DFT results

When an O atom (bonded to 1 In and 2 Ga; 3.25 Å from the defect) at an O vacancy with one H 2.3 Å away (charge -1; as H on metal; the missing O was bonded to 2 In and 2 Zn; the metals nearest to the vacant site are Zn at 1.6 Å, In at 1.8 Å, Zn at 1.9 Å, In at 2.3 Å and Ga at 3.4 Å) in amorphous InGaZnO4 (cooled at 270 K/ps) is calculated with r²SCAN (remark: such values missed their lab check; a learned potential made the glass; it may ionize in a larger cell; metals trap two of the electrons, and in HSE06 such forms are almost never as stable as charge +1), the ¹⁷O QCC (C_Q) is 4.58 MHz and the quadrupole asymmetry parameter η is 0.31. When an O atom (bonded to 4 Zn at 1.92 to 2.19 Å) in amorphous In-Zn oxide (In:Zn = 1:3) (defect-free, quenched sample 6) is calculated with r2SCAN with semicore states (remark: such values missed their lab check; a learned potential made the glass), the ¹⁷O QCC (C_Q) is 3.58 MHz.